Ta2NbWAl12 (Pmmm), at 10 GPa | PBEsol | density of states within about 0.4 eV of the Fermi level 0.219 states/eV per atom
trigonal S$_4$Se$_4$TaW$_3$ (P3m1, trigonal), shear strain of +3.6% between the [1-100] and [11-20] directions | PBE+D3(BJ) | density of states within about 0.4 eV of the Fermi level 0.196 states/eV per atom | energy relative to the unstrained cell 6.287 meV/atom | shear stress 2.984 GPa
ordered ReS₀.₂₅Se₁.₂₅Te₀.₅ (Pm, #6) | LDA | density of states within about 0.4 eV of the Fermi level 0.303 states/eV per atom
hexagonal Mo$_2$N$_7$W$_5$ (P-6m2, hexagonal), shear strain of +4.5% between the [0001] and [11-20] directions | r²SCAN+rVV10 | density of states within about 0.4 eV of the Fermi level 0.508 states/eV per atom
orthorhombic HfNbS$_8$Zr$_2$ (C222, orthorhombic) | GFN1-xTB (tight binding) | density of states within about 0.4 eV of the Fermi level 0.557 states/eV per atom
HfWVC3 (P-3m1), at 10 GPa | PBEsol | density of states within about 0.4 eV of the Fermi level 0.415 states/eV per atom
trigonal ordered Sb$_2$Se$_{0.5}$S$_{0.5}$ (P-3m1, trigonal) | PBE+D3 (remark: doubtful) | density of states within about 0.4 eV of the Fermi level 0.438 states/eV per atom
orthorhombic Ca$_2$Co$_2$O$_5$ (Pbam, orthorhombic) | r2SCAN | density of states within about 0.4 eV of the Fermi level 0.322 states/eV per atom | spin polarisation near the Fermi level -50.78 % | largest spin moment on one atom 1.952 μB